According to DFT-HSE06, ScHfTaO6 (scandium hafnium tantalum oxide) [P4_2nm] has a volume of 12.1 Å^3/atom.
At the DFT-r2SCAN level, Pt4Ge (platinum germanide) [I4/m] shows a net magnetization of 0.00 μ_B/atom.
According to DFT-r2SCAN, Pd15PtGe5Te6 [Cm] has a ΔEf of -0.41 eV per atom.
According to DFT-r2SCAN, the (0001) surface of Pb2Ti12W6N21 (lead titanium tungsten nitride) [P-3] has a surface formation energy of 0.04 J m⁻².
According to DFT-r2SCAN, Ti2MoReRh2C3 [P6_3mc] has a bulk modulus of 276 GPa.
According to DFT-r2SCAN, the (210) surface of NbFeSi2 (niobium iron silicide) [Pbam] has a surface formation energy of 2.16 J m⁻².
At the DFT-HSE06 level, Ba10V6O25 [P-6] shows a computed band gap of 3.68 eV.
At the DFT-PBEsol level, Ta3Hg2C2 [R-3m] shows a calculated density of 15.56 g/cm3, a decomposition energy ΔEd (compound minus competing phases) of 97 meV/atom and a N(EF) of 0.48 per eV per atom.